Simulation summary

| Compound | Space group | System | Theory | Remark | Result |
|---|---|---|---|---|---|
| Cu$_{5}$Pd(100) | Cmmm | d$_{slab}$ = 5.5 Å | optB88-vdW | doubtful: it includes the strain energy of another functional's geometry | specific surface energy 1.87 J/m^2 |
| GaSc$_{3}$O | - | (110) slab, ~13 Å thick, indexed on the ordered crystal's axes | LDA | - | electron work function 3.13 eV |
| GaZn$_{2}$NO$_{2}$ | Cmc2$_{1}$ | - | r2SCAN | - | unit cell dimension a 9.606 Å; b lattice parameter 5.590 Å; lattice parameter c 5.230 Å |
| Ge3PO4F3 | P1 | neutral F interstitial, 33-atom cell | PBEsol | - | total magnetic moment per cell 1 Bohr magnetons; maximum local spin moment 0.207 Bohr magnetons |
| MoTi$_{4}$HfN$_{6}$ | C2/m | O$_{i}^{0}$ defect, 36-atom supercell | r2SCAN | - | N(E) within ~0.4 eV of E$_{F}$ 0.356 states/eV per atom |
| ZnPt$_{2}$IrSc$_{4}$ | R$\bar{3}$m | La$_{Sc}$ defect (8-fold site), sublattice concentration 1/16 | r²SCAN+SOC | - | N(E) within ~0.4 eV of E$_{F}$ 0.516 states/eV per atom |
| (112̄0) LaSnSbO₆ surface | P312 | thickness t = 10.7 Å | HSE06 | - | theoretical E$_{g}$^dir 4.064 eV |
| Ni$_{5}$Mg | Cmmm | - | SOGGA | - | magnetization M 0.33 μB per atom |